{"formula": "gaseous TiEtCl2⁺", "case": "singlet, cation of: dichloro(ethyl)titanium", "xc": "ωB97X-D3(BJ)", "Hirshfeld charge on Ti [e]": 0.69, "total Hirshfeld charge of the C₂H₅ ligand [e]": 0.33, "Hirshfeld (stockholder) charge of each Cl atom [e]": -0.01}
{"formula": "amorphous InGaZnO4 (a-InGaZnO4)", "case": "Zn atom (bonded to 4 O; 2.19 Å from the defect) at an O vacancy (charge 0; the missing O was bonded to 1 In and 3 Zn; nearest metals In at 1.6 Å, Zn at 1.8 Å, Zn at 2.2 Å, Zn at 2.6 Å and In at 3.2 Å)", "xc": "LAK on r²SCAN geometries", "remark": "such values missed their lab check; a learned potential made the glass", "⁶⁷Zn quadrupolar coupling constant C_Q [MHz]": 36.5}
{"formula": "gaseous Sb(SiH3)⁺", "case": "doublet, cation of: (silyl)antimony", "xc": "ωB97X-D3(BJ)", "internuclear separation R(Sb–Si) [angstrom]": 2.557}
{"formula": "clean cobalt (0001) surface", "case": "ordered monolayer of the thiol C12H23F3S (R-SH → RS* + ½ H2, R = 12,12,12-trifluorododecyl), molecules packed at 3.17 per nm², 1 to a cell", "xc": "rev-vdW-DF2", "remark": "this kind of calculation missed its lab check; such changes were mostly too negative", "work function shift relative to the uncoated surface [eV]": -0.97}